| crystal | system | theory | remark | bare-surface work function Φ_0 [eV] |
|---|---|---|---|---|
| clean TiN(100) surface | ordered monolayer of the carboxylic acid C12H25NO2 (R-COOH → RCOO* + ½ H2, R = 11-aminoundecyl), grafting density 4.48 molecules/nm², 2 per simulation cell | optB88-vdW on rev-vdW-DF2 geometries | not checked against measurements; noisy by about 0.05 eV | 3.18 |
| bare β-Mo2N-type tetragonal W2N(001) | ordered monolayer of the phosphonic acid C4H11O3P (R-PO(OH)2 → RPO3H* + ½ H2, R = butyl), grafting density 3.64 molecules/nm², 2 per simulation cell | r2SCAN+rVV10 on rev-vdW-DF2 geometries | not checked against measurements | 3.92 |
| pristine Ta(110) | ordered monolayer of the thiol C12H10S (R-SH → RS* + ½ H2, R = biphenyl-4-yl), grafting density 4.35 molecules/nm², 2 per simulation cell | optB88-vdW on rev-vdW-DF2 geometries | not checked against measurements; noisy by about 0.05 eV | 4.99 |
| pristine Ir(111) | ordered monolayer of the sulfonic acid C4H10O3S (R-SO3H → RSO3* + ½ H2, R = butyl), grafting density 5.24 molecules/nm², 1 per simulation cell | BEEF-vdW on rev-vdW-DF2 geometries | not checked against measurements | 5.72 |
| clean NiAl(110) surface | ordered monolayer of the phosphonic acid C8H19O3P (R-PO(OH)2 → RPO3* + H2, R = octyl), grafting density 3.46 molecules/nm², 2 per simulation cell | BEEF-vdW on rev-vdW-DF2 geometries | not checked against measurements | 4.91 |
| pristine Ni(111) | ordered monolayer of the sulfonic acid C6H6O3S (R-SO3H → RSO3* + ½ H2, R = phenyl), grafting density 3.85 molecules/nm², 2 per simulation cell | optB88-vdW on rev-vdW-DF2 geometries | not checked against measurements; noisy by about 0.05 eV | 5.38 |
| clean RuO2(110) surface | ordered monolayer of the alcohol C12H26O (R-OH → RO* + H*, R = dodecyl, H* on a surface anion), grafting density 5.1 molecules/nm², 2 per simulation cell | r2SCAN+rVV10 on rev-vdW-DF2 geometries | not checked against measurements; r2SCAN+rVV10's magnetism here may be an artefact | 5.61 |
| bare Al(111) | ordered monolayer of the thiol C11H24OS (R-SH → RS* + ½ H2, R = 11-hydroxyundecyl), 4.84 molecules per nm², 1 per cell | BEEF-vdW on rev-vdW-DF2 geometries | not checked against measurements | 4.32 |
| pristine Ag(111) | ordered monolayer of the phosphonic acid C6H6F9O3P (R-PO(OH)2 → RPO3H* + ½ H2, R = 1H,1H,2H,2H-perfluorohexyl), grafting density 2.78 molecules/nm², 1 per simulation cell | optB88-vdW on rev-vdW-DF2 geometries | not checked against measurements; noisy by about 0.05 eV | 4.79 |
| pristine Pt(111) | ordered monolayer of the phosphonic acid C2H7O3P (R-PO(OH)2 → RPO3H* + ½ H2, R = ethyl), grafting density 5 molecules/nm², 1 per simulation cell | rev-vdW-DF2 | not checked against measurements | 5.99 |
| bare θ-TaN(0001), ending in Ta | ordered monolayer of the amine C10H6F17N (R-NH2 → RNH2*, R = 1H,1H,2H,2H-perfluorodecyl), 3.36 molecules per nm², 1 per cell | optB88-vdW on rev-vdW-DF2 geometries | not checked against measurements; noisy by about 0.05 eV | 5.26 |
| bare CoSi2(111), ending in a Si-Co-Si trilayer | ordered monolayer of the thiol C10H5F17S (R-SH → RS* + ½ H2, R = 1H,1H,2H,2H-perfluorodecyl), grafting density 3.28 molecules/nm², 2 per simulation cell | optB88-vdW on rev-vdW-DF2 geometries | not checked against measurements; noisy by about 0.05 eV | 5.32 |
| pristine Pd(111) | ordered monolayer of the phosphonic acid C4H11O3P (R-PO(OH)2 → RPO3H* + ½ H2, R = butyl), grafting density 4.36 molecules/nm², 2 per simulation cell | optB88-vdW on rev-vdW-DF2 geometries | not checked against measurements; r2SCAN+rVV10's magnetism here may be an artefact; noisy by about 0.05 eV | 5.57 |
| bare Rh(111) | ordered monolayer of the sulfonic acid C18H38O3S (R-SO3H → RSO3* + ½ H2, R = octadecyl), 3.22 molecules per nm², 1 per cell | optB88-vdW on rev-vdW-DF2 geometries | not checked against measurements; noisy by about 0.05 eV | 5.46 |